Computed values

According to r²SCAN molecular dynamics, the recoil ejection of SiO from the surface of Si0.5Ge0.5(100)-(2×1) with one H per dimer atom plus 19.6 additional O per nm² (kick along the outward normal to the group SiO as a whole with ligands that it shared with its neighbours, which has 2 Si-O, 1 Si-Ge and 1 O-Si bonds to the surface and whose Si lies 4.75 Å below the highest atom, 1.22 nm² cell at 0 K, one trajectory after a recoil of 16.37 eV) (remark: may be off, as the trajectory didn't conserve energy well) has a normal kinetic energy of SiO at 121.59 fs of 0.57 eV, a normal kinetic energy of SiO at 154.59 fs of 0.43 eV, a normal kinetic energy of SiO at 192.09 fs of 0.41 eV, a normal kinetic energy of SiO at 229.59 fs of 0.42 eV and a normal kinetic energy of SiO at 265.59 fs of 0.43 eV.